Computed values

Within DFT-r2SCAN, a Zn atom (neighbours O at 1.94, 2.04 and 2.05 Å; H at 1.61 Å; nearest metal Zn at 3.05 Å; 1.61 Å from the defect) at two interstitial H from a split H2 (charge 0; as one H on metal and a hydroxyl; the metals nearest to either H are Zn at 1.6 Å, Zn at 2.4 Å, Zn at 2.4 Å, Zn at 2.5 Å and In at 2.6 Å) in amorphous oxide of In and Zn in the atomic ratio 1:2 (remark: not checked against measurements; a learned potential made the glass; with the core hole its sign may differ) is found to have an initial-state Zn 1s binding-energy shift (relative to its element's mean in the defect-free film) of 0.09 eV and an initial-state Zn 1s binding-energy shift (relative to the same atom without the defect) of -0.14 eV.
A Zn atom (bonded to 4 O; 2.33 Å from the defect) at interstitial H (charge +1; as a hydroxyl; nearest metals Zn at 2.3 Å, Zn at 2.4 Å, Zn at 2.4 Å, Zn at 2.6 Å and Ga at 3.6 Å) in amorphous oxide of Ga and Zn in the atomic ratio 1:1 was studied in DFT-r2SCAN (remark: not checked against measurements; a learned potential made the glass; without the cell's charged background, about 0.2 eV higher per unit of positive charge; with the core hole its sign may differ), where its initial-state Zn 1s binding-energy shift (relative to its element's mean in the defect-free film) equals 0.26 eV and its initial-state Zn 1s binding-energy shift (relative to the same atom without the defect) equals -0.01 eV.
A Zn atom (with a share of the trapped electrons; neighbours O at 1.99, 1.99 and 2.00 Å; nearest metal Ga at 2.38 Å; 2.64 Å from the defect) at an O vacancy holding one H (charge -1; as H on metal; the missing O was bonded to 1 Ga and 3 Zn; nearest metals Ga at 1.7 Å, Zn at 1.8 Å, Zn at 2.3 Å, Zn at 2.6 Å and Zn at 3.1 Å) in amorphous oxide of Ga and Zn in the atomic ratio 1:5 was studied in DFT-r2SCAN (remark: not checked against measurements; a learned potential made the glass; it may ionize in a larger cell; metals trap two of the electrons, and in HSE06 such forms are almost never as stable as charge +1; without the cell's charged background, about 0.2 eV higher per unit of positive charge; with the core hole its sign may differ), where its initial-state Zn 1s binding-energy shift (relative to its element's mean in the defect-free film) equals 0.09 eV and its initial-state Zn 1s binding-energy shift (relative to the same atom without the defect) equals 0.07 eV.
A Zn atom (bonded to 4 O; 3.49 Å from the defect) at an O vacancy holding one H (charge +1; as H on metal; the missing O was bonded to 2 Ga and 1 Zn; nearest metals Ga at 1.7 Å, Zn at 2.0 Å, Ga at 2.5 Å, Ga at 2.8 Å and Ga at 3.2 Å) in amorphous oxide of Ga and Zn in the atomic ratio 5:1 was studied in DFT-r2SCAN (remark: not checked against measurements; a learned potential made the glass; without the cell's charged background, about 0.2 eV higher per unit of positive charge; with the core hole its sign may differ), where its initial-state Zn 1s binding-energy shift (relative to its element's mean in the defect-free film) equals 0.54 eV and its initial-state Zn 1s binding-energy shift (relative to the same atom without the defect) equals -0.16 eV.
A Zn atom (neighbours O at 1.94, 1.98 and 2.01 Å; H at 1.67 Å; nearest metal Zn at 2.79 Å; 1.67 Å from the defect) at an O vacancy holding one H (charge +1; as H on metal; the missing O was bonded to 1 In and 2 Zn; nearest metals Zn at 1.8 Å, In at 2.0 Å, Zn at 2.6 Å, Zn at 3.4 Å and Zn at 3.4 Å) in amorphous mixed oxide of indium, gallium and zinc in the atomic proportions 2:1:3 was studied in DFT-r2SCAN (remark: not checked against measurements; a learned potential made the glass; without the cell's charged background, about 0.2 eV higher per unit of positive charge; with the core hole its sign may differ), where its initial-state Zn 1s binding-energy shift (relative to its element's mean in the defect-free film) equals 0.89 eV and its initial-state Zn 1s binding-energy shift (relative to the same atom without the defect) equals 0.99 eV.
Within DFT-r2SCAN, a Zn atom (bonded to 4 O; to 5 O without the defect; 3.48 Å from the defect) at an O vacancy with one H 3.0 Å away (charge -1; as H on metal; the missing O was bonded to 1 In and 3 Zn; the metals nearest to the vacant site are Zn at 1.4 Å, Zn at 1.5 Å, In at 2.1 Å, Zn at 2.5 Å and Zn at 3.2 Å) in amorphous In-Zn oxide (In:Zn = 1:3) (remark: not checked against measurements; a learned potential made the glass; it may ionize in a larger cell; metals trap two of the electrons, and in HSE06 such forms are almost never as stable as charge +1; without the cell's charged background, about 0.2 eV higher per unit of positive charge; with the core hole its sign may differ) is found to have an initial-state Zn 1s binding-energy shift (relative to its element's mean in the defect-free film) of -0.28 eV and an initial-state Zn 1s binding-energy shift (relative to the same atom without the defect) of -0.06 eV.
Within DFT-r2SCAN, a Zn atom (with a share of the trapped electrons; neighbours O at 1.93, 2.00 and 2.05 Å; nearest metal Zn at 2.43 Å; 4.16 Å from the defect) at interstitial H (charge -1; as a hydroxyl; nearest metals Zn at 2.4 Å, Zn at 2.4 Å, Zn at 2.5 Å, Zn at 2.6 Å and Zn at 2.6 Å) in amorphous oxide of In and Zn in the atomic ratio 1:5 (remark: not checked against measurements; a learned potential made the glass; it may ionize in a larger cell; metals trap two of the electrons, and in HSE06 such forms are almost never as stable as charge +1; includes a lasting rearrangement of the glass; without the cell's charged background, about 0.2 eV higher per unit of positive charge; with the core hole its sign may differ) is found to have an initial-state Zn 1s binding-energy shift (relative to its element's mean in the defect-free film) of 0.48 eV and an initial-state Zn 1s binding-energy shift (relative to the same atom without the defect) of 0.33 eV.
A Zn atom (bonded to 4 O; to 5 O without the defect; 3.81 Å from the defect) at an O vacancy with one H 2.1 Å away (charge -1; as H on metal; the missing O was bonded to 2 In, 1 Ga and 1 Zn; the metals nearest to the vacant site are In at 1.3 Å, In at 2.1 Å, Ga at 2.3 Å, Zn at 2.7 Å and Ga at 3.4 Å) in amorphous InGaZnO4 cooled from the melt at 3 K/ps was studied in DFT-r2SCAN (remark: not checked against measurements; a learned potential made the glass; metals trap two of the electrons, and in HSE06 such forms are almost never as stable as charge +1; without the cell's charged background, about 0.2 eV higher per unit of positive charge; with the core hole its sign may differ), where its initial-state Zn 1s binding-energy shift (relative to its element's mean in the defect-free film) equals -0.23 eV and its initial-state Zn 1s binding-energy shift (relative to the same atom without the defect) equals -0.09 eV.
Within DFT-r2SCAN, a Zn atom (bonded to 4 O; 2.32 Å from the defect) at interstitial H (charge -1; as H on metal; nearest metals Zn at 2.0 Å, In at 2.0 Å, Zn at 2.0 Å, Zn at 2.3 Å and Zn at 3.1 Å) in amorphous oxide of In and Zn in the atomic ratio 2:1 (remark: not checked against measurements; a learned potential made the glass; it may ionize in a larger cell; usually not the lowest form at this charge; without the cell's charged background, about 0.2 eV higher per unit of positive charge; with the core hole its sign may differ) is found to have an initial-state Zn 1s binding-energy shift (relative to its element's mean in the defect-free film) of 0.40 eV and an initial-state Zn 1s binding-energy shift (relative to the same atom without the defect) of -0.01 eV.
Within DFT-r2SCAN, a Zn atom (with a share of the trapped electrons; neighbours O at 1.93, 1.98 and 2.05 Å; nearest metal In at 2.56 Å; 2.19 Å from the defect) at an O vacancy holding one H (charge -1; as H on metal; the missing O was bonded to 2 In, 1 Ga and 1 Zn; nearest metals Ga at 2.1 Å, In at 2.2 Å, Zn at 2.2 Å, In at 2.4 Å and Zn at 3.2 Å) in amorphous In-Ga-Zn oxide (In:Ga:Zn = 1:3:2) (remark: not checked against measurements; a learned potential made the glass; it may ionize in a larger cell; metals trap two of the electrons, and in HSE06 such forms are almost never as stable as charge +1; without the cell's charged background, about 0.2 eV higher per unit of positive charge; with the core hole its sign may differ) is found to have an initial-state Zn 1s binding-energy shift (relative to its element's mean in the defect-free film) of 0.15 eV and an initial-state Zn 1s binding-energy shift (relative to the same atom without the defect) of 0.01 eV.
A Zn atom (bonded to 4 O; 3.89 Å from the defect) at an O vacancy holding one H (charge +1; as H on metal; the missing O was bonded to 1 In and 2 Zn; nearest metals Zn at 1.9 Å, Zn at 1.9 Å, In at 2.8 Å, Ga at 3.2 Å and Ga at 3.4 Å) in amorphous mixed oxide of indium, gallium and zinc in the atomic proportions 1:1:2 was studied in DFT-r2SCAN (remark: not checked against measurements; a learned potential made the glass; without the cell's charged background, about 0.2 eV higher per unit of positive charge; with the core hole its sign may differ), where its initial-state Zn 1s binding-energy shift (relative to its element's mean in the defect-free film) equals 0.15 eV and its initial-state Zn 1s binding-energy shift (relative to the same atom without the defect) equals -0.08 eV.
Within DFT-r2SCAN, a Zn atom (neighbours O at 1.96, 2.01 and 2.05 Å; H at 1.70 Å; nearest metal Zn at 2.90 Å; 1.7 Å from the defect) at an O vacancy holding two H (charge 0; as two H on metals; the missing O was bonded to 4 Zn; nearest metals Zn at 1.6 Å, Zn at 1.8 Å, Zn at 2.3 Å, Zn at 2.6 Å and Zn at 3.4 Å) in amorphous oxide of Ga and Zn in the atomic ratio 1:2 (remark: not checked against measurements; a learned potential made the glass; with the core hole its sign may differ) is found to have an initial-state Zn 1s binding-energy shift (relative to its element's mean in the defect-free film) of 0.61 eV and an initial-state Zn 1s binding-energy shift (relative to the same atom without the defect) of 0.55 eV.
A Zn atom (bonded to 4 O; 3.23 Å from the defect) at an O vacancy (charge 0; the missing O was bonded to 3 In and 1 Zn; nearest metals Zn at 1.6 Å, In at 2.1 Å, In at 2.3 Å, In at 2.8 Å and In at 2.9 Å) in amorphous mixed oxide of indium, gallium and zinc in the atomic proportions 5:1:6 was studied in DFT-r2SCAN (remark: not checked against measurements; a learned potential made the glass; with the core hole its sign may differ), where its initial-state Zn 1s binding-energy shift (relative to its element's mean in the defect-free film) equals 0.17 eV and its initial-state Zn 1s binding-energy shift (relative to the same atom without the defect) equals 0.10 eV.
Within DFT-r2SCAN, a Zn atom (bonded to 4 O; 2.72 Å from the defect) at interstitial H (charge +1; as a hydroxyl; nearest metals Ga at 2.4 Å, Ga at 2.5 Å, Zn at 2.6 Å, Zn at 2.7 Å and Ga at 2.9 Å) in amorphous mixed oxide of indium, gallium and zinc in the atomic proportions 1:3:6 (remark: not checked against measurements; a learned potential made the glass; without the cell's charged background, about 0.2 eV higher per unit of positive charge; with the core hole its sign may differ) is found to have an initial-state Zn 1s binding-energy shift (relative to its element's mean in the defect-free film) of 0.16 eV and an initial-state Zn 1s binding-energy shift (relative to the same atom without the defect) of 0.17 eV.
Within DFT-r2SCAN, a Zn atom (neighbours O at 1.93, 1.94, 1.95 and 1.97 Å; nearest metal Ga at 3.10 Å) in amorphous mixed oxide of indium, gallium and zinc in the atomic proportions 1:2:1 (pristine, quenched model 6) (remark: not checked against measurements; a learned potential made the glass) is found to have an initial-state Zn 1s binding-energy shift (relative to its element's mean in the defect-free film) of -0.45 eV.